Within r2SCAN on r2SCAN+rVV10 geometries, an N atom (in a molecule with no bond to the surface; bonded to 2 C and Ta; one of 4 alike) of intact adsorbed Ta(NMe2)5 on amorphous SiO2 with a surface OH density of 4.1 nm⁻² (θ = 0.69 nm⁻²) (remark: one small patch, and a learned potential made the glass; the surface is metastable, as it has a lower form; at best metastable, as a reacted form is lower) is found to have a ground-state QTAIM charge of N of -1.24 e, a Bader charge on core-ionised N, counting the hole's positive charge of -1.18 e, a number of electrons gained by the adsorbate on core-hole formation from Bader analysis, which overestimates the charge transfer of 0.05 and a spread of initial-state N 1s binding-energy shifts over like sites (maximum minus minimum) of 0.11 eV. An N atom (bonded to 2 C and Zr, and to 2 Mo of the surface) of intact adsorbed Zr(NMe2)4 on Mo(110), with half a layer of O in threefold hollows (2×1) (coverage 0.89 per nm²) was studied in r2SCAN on r2SCAN+rVV10 geometries (remark: partly dissociated, with a bond stretched by over 18%), where its ground-state QTAIM charge of N equals -1.24 e, its Bader charge on core-ionised N, counting the hole's positive charge equals -1.20 e and its number of electrons gained by the adsorbate on core-hole formation from Bader analysis, which overestimates the charge transfer equals 0.53. The (V_N + Si_N) complex in β-N4Si3 [P63/m, #176] (net charge +2, two N sites with N–Si bond lengths of 1.73–1.74 Å (×3) and 1.73 Å (×3) respectively) was studied in DFT (r2SCAN) (remark: leaves out electrons in basins with no nucleus), where its Bader charge on a single N atom at 3.0 Å from the defect centre equals -2.30 e, its Bader charge on a single Si atom at 3.0 Å from the defect centre equals 3.06 e, its Bader charge on a single Si atom at 3.3 Å from the defect centre equals 2.81 e, its Bader charge on a single Si atom at 3.4 Å from the defect centre equals 3.06 e, its q_Bader(N) averaged over 3 atoms 3.5 Å from the defect center equals -2.30 e and its Bader charge on a single N atom at 3.6 Å from the defect centre equals -2.32 e. An N atom (bonded to H and 2 C) of intact adsorbed imidazole on chlorine-passivated Si(100)-2×1 surface with a single Cl on every dimer atom (θ = 0.85 nm⁻²) was studied in r2SCAN on r2SCAN+rVV10 geometries (remark: a bond of the surface opens; less sure, as electrons probably drifted into a level that the hole pulls down), where its Bader charge on core-ionised N, counting the hole's positive charge equals -1.26 e and its number of electrons gained by the adsorbate on core-hole formation from Bader analysis, which overestimates the charge transfer equals 0.27. Within r2SCAN on r2SCAN+rVV10 geometries, an N atom (bonded to N) of intact adsorbed N2O on bare (-111) surface of monoclinic HfO2 (θ = 0.76 nm⁻²) (remark: less sure, as electrons probably drifted into a level that the hole pulls down) is found to have a Bader charge on core-ionised N, counting the hole's positive charge of -0.22 e and a number of electrons gained by the adsorbate on core-hole formation from Bader analysis, which overestimates the charge transfer of 0.36. B on Al's site next to a vacancy of Al in wurtzite AlN [P63mc] (charge -3, atom: N with 3 Al at 1.78 to 1.79 Å, 2.1 Å from the defect) was studied in DFT (r2SCAN), where its N Bader charge q (ground state) equals -2.32 e and its shift in the QTAIM atomic charge of N from its value in the defect-free crystal equals 0.08 e. An N atom (bonded to 6 Ti at 2.10 to 2.12 Å; 4.2 Å into the electrode from the electrode's outer plane) in a stack of TiN(001)–monoclinic HfO2(010)–TiN(001) sandwich structure was studied in DFT (r2SCAN) (remark: one small model of the interface; the stack has a lower, rebuilt form), where its ground-state QTAIM charge of N equals -1.82 e. an added nitrogen atom in amorphous WSi2 (in one cell, at the most stable site, with nearby atoms Si 1.87, Si 1.87, Si 1.92, W 2.16, W 2.17 Å away) was studied in DFT (r2SCAN) (remark: a learned potential made the glass), where its q_Bader(N) equals -2.12 e, its estimated partial volume per N atom equals 6.2 Å^3 and its max. host atom displacement (Si moves most) equals 0.30 Å. An N atom (bonded to 3 Ru of the surface) of adsorbed atomic N on Ru(0001), with a quarter layer of O in hcp hollows (2×2) (coverage 0.99 per nm²) was studied in r2SCAN on r2SCAN+rVV10 geometries, where its ground-state QTAIM charge of N equals -0.76 e, its Bader charge on core-ionised N, counting the hole's positive charge equals -0.84 e and its number of electrons gained by the adsorbate on core-hole formation from Bader analysis, which overestimates the charge transfer equals 1.08. An N atom (bonded to 2 H and C) of gaseous aniline (free molecule) was studied in r2SCAN on r2SCAN+rVV10 geometries, where its ground-state QTAIM charge of N equals -1.25 e and its Bader charge on core-ionised N, counting the hole's positive charge equals -1.22 e. The (H_i + S_N) complex in α-GaN (charge 0, atom: N with 4 Ga at 1.91 to 1.97 Å, 2.4 Å from the defect) was studied in DFT (r2SCAN), where its N Bader charge q (ground state) equals -1.61 e and its shift in the QTAIM atomic charge of N from its value in the defect-free crystal equals 0.00 e. An N atom (bonded to 2 C and Si) of intact adsorbed SiH(NMe2)3 on clean (100)-oriented TiN surface (θ = 0.86 nm⁻²) was studied in r2SCAN on r2SCAN+rVV10 geometries (remark: the hole is probably overscreened in this small cell), where its Bader charge on core-ionised N, counting the hole's positive charge equals -1.32 e and its number of electrons gained by the adsorbate on core-hole formation from Bader analysis, which overestimates the charge transfer equals 0.51.